First-principles data

## 1T-HfS2 in P-3m1, Cu on Hf's site
DD-RSH-CAM results
closest copper–sulfur distance, charge state 0: 2.36 Å
Cu off-site displacement, q = 0: 0.26 Å
closest copper–sulfur distance, charge state -1: 2.46 Å
Cu off-site displacement, q = -1: 0.00 Å
closest copper–sulfur distance, charge state -2: 2.45 Å
Cu off-site displacement, q = -2: 0.01 Å